First-principles data

At the PBEsol level, InScO₃(001) (space group C2/m, monoclinic) (d_slab = 13.1 Å) shows a VBM depth below vacuum of 6.5 eV.

At the LDA level, YSc₃In₂P₅N (space group C2/m, monoclinic) shows a N(E) within ~0.4 eV of EF of 0.212 states/eV per atom.

According to r2SCAN, a neutral vacant Si site (VSi) in α-cristobalite silicon(IV) oxide (space group P4₁2₁2, tetragonal) (24-site supercell, μ_Si at the Si-rich limit) (remark: doubtful: it includes the strain energy of another functional's geometry) has a defect formation enthalpy ΔHf of 16.9 eV.

At the PBE level, BaNi₂P₂(100) (space group I4/mmm, tetragonal) (d_slab = 5.9 Å) shows a N(E) within ~0.2 eV of EF of 0.636 states/eV per atom.

According to PBE, ordered W₀.₅Mo₀.₅Si₂(100) (space group C2/m, monoclinic) (d_slab = 3.9 Å) has a N(E) within ~0.2 eV of EF of 1.127 states/eV per atom.

According to PBEsol, neutral O at an interstitial site (Oᵢ) in ordered Sn₀.₅Ge₀.₂₅Si₀.₂₅ (space group P3m1, trigonal) (32 atoms per supercell) has a N(E) within ~0.4 eV of EF of 0.131 states/eV per atom.

According to PBEsol, the (110) surface of rock-salt ScN (space group Fm-3m) (9.5 Å film) has a VBM depth below vacuum of 3.4 eV.

At the PBE level, w-aluminium nitride(112̄0) (d_slab = 9.4 Å) shows an electron affinity of 2.9 eV. In experiments on AlN (P63mc), the electron affinity is 1.9 eV.

According to PBE, B incorporated on the C sublattice (BC) in tantalum(IV) carbide (space group I4/mmm, tetragonal) (biaxial ε∥ = -1.6% on (001), doping level 1/16) has a lattice parameter a of 3.116 Å, a length of lattice vector c of 4.507 Å, an average nearest-neighbor distance at the 6-coordinate dopant site of 2.226 Å and a volumetric strain based on volume per atom of 0.314 %.

At the LDA level, FeCoNi₂(110) (space group Pmmm, orthorhombic) (d_slab = 8.0 Å) shows an E_vac − EF of 5.2 eV.

At the r2SCAN level, Zn incorporated on the Al sublattice (ZnAl) in LuAl₃ (space group P6₃/mmc, hexagonal) (1 of 18 replaced) shows a N(E) within ~0.4 eV of EF of 0.339 states/eV per atom.

At the LDA level, a 2D sheet of tungsten(IV) telluride (space group Pmn2₁, orthorhombic) (1L nanosheet) shows a N(E) within ~0.2 eV of EF of 0.165 states/eV per atom.